DFT results

Q: What does rev-vdW-DF2 give for Al2Se5 (space group No. 9)?
A: The mean electron effective mass is 0.30 m_e.

Task: estimate the DFT-PBEsol result for YScIn2N4 (space group I-4m2).
Answer: mean electron effective mass 0.19 m_e

Q: What does r2SCAN+SOC give for BeAg2SnS4 (space group No. 121)?
A: The mean electron effective mass is 0.20 m_e.

Q: What does DFT (r2SCAN) give for In5P2As3 (space group I-4m2)?
A: The mean electron effective mass is 0.03 m_e.

Q: What does DFT (r2SCAN) give for Cu2InAlTe4 (space group No. 121) (remark: doubtful)?
A: The mean electron effective mass is 0.10 m_e.

Q: What does AM05 give for Sr4Cu4SOSe2F4 (space group No. 107)?
A: The mean electron effective mass is 0.30 m_e.

Q: What does rVV10 give for a two-dimensional crystal of Sn3S4Se2 (space group No. 146) (3 layers)?
A: The mean electron effective mass is 0.41 m_e.

Q: What does DFT (LDA) give for RbNbI6 (space group No. 148) (remark: doubtful)?
A: The mean electron effective mass is 0.62 m_e.

Task: estimate the DFT (r2SCAN) result for Al2SiGeO6 (space group No. 157).
Answer: mean electron effective mass 0.47 m_e

Task: estimate the mBJ result for Li5AgO4 (space group C2/m).
Answer: mean electron effective mass 1.13 m_e

Q: What does DFT-PBEsol give for InAl2P2Sb (space group No. 119)?
A: The mean electron effective mass is 0.19 m_e.

Task: estimate the rev-vdW-DF2 result for a two-dimensional crystal of BiSbSeTe2 (space group No. 166) (2 layers).
Answer: mean electron effective mass 0.08 m_e

Q: What does DFT-PBEsol give for SiGeC4N8 (space group No. 215)?
A: The mean electron effective mass is 1.13 m_e.

Q: What does DFT-PBEsol give for LiFeHfTiO6 (space group No. 146) (remark: doubtful)?
A: The mean electron effective mass is 2.94 m_e.

Task: estimate the DFT-PBEsol result for SrTeH6 (space group C2/m) (remark: doubtful).
Answer: mean electron effective mass 0.27 m_e

Task: estimate the DFT-PBEsol result for ZnCd7SeTe7 (space group No. 25).
Answer: mean electron effective mass 0.05 m_e